Computed values

Compound	Case	Functional	Remark	Electron affinity (EA) [eV]
molybdenum disulphide (MoS2)	2D form, lattice parameters set to MoSe2 values	HSE06@PBE	doubtful: the step to a band edge, which was taken from another method's bands, may not hold here	4.3